- SiO2 on Si(001), Si dangling bond (backed by three Si, a model of the Pb1 centre) with N in place of the Si near the interface, 0.7 Å into the Si from interface 2: TASK (remark: one site in one model; shallow levels aren't counted) equilibrium charge state for any Fermi level position in the Si gap 0.00 e